Computed values

Calculations on the removal of one surface atom as SiF(g) on initially bare Si(100), with buckled dimers (p(2×2)), after adsorbing 3.4 HF per nm² (1.18 nm² cell) with r²SCAN+rVV10 (remark: not checked against measurements; an upper bound) yield a minimum removal energy over the sites sampled, any ligands coming from the surface of 6.25 eV.

Calculations on adsorbed I atom on Ir(111) with rev-vdW-DF2 (remark: this method missed its lab check) yield an adsorption energy E_ads (negative = bound) of -3.13 eV and a reaction energy of formation from gaseous HI and gaseous H2 of -2.00 eV.

With r²SCAN + Boltzmann transport with a constant mean free path, we obtain for Heusler LuNi2Sn (space group #225) (relaxed using the r2SCAN functional) (remark: this method missed its lab check) a weak-field ordinary Hall coefficient at 295 K of 1.64 ×10⁻¹⁰ m³/C.

With PBE0-D3(BJ)//ωB97X-D3(BJ), we obtain for the gas-phase dissociative electron attachment e⁻ + MoEtCl3 → MoCl3 + C2H5⁻ (remark: not checked against measurements) a thermochemical threshold Eth(0 K) of 2.56 eV.